Simulation summary

HSE06+D3(BJ)//r²SCAN+rVV10 gives a single Ru adatom on chlorinated monoclinic HfO2(-111), with 2.3 terminal Cl and 6.9 bridging Cl per nm² (including any reaction with the surface) (remark: the same calculation in r2SCAN+rVV10 missed its lab check; may include a change of the surface itself; it reacts with the surface, and a lower structure may well be missing) an energy released on adsorbing a free atom from vacuum (positive if exothermic) of 3.31 eV.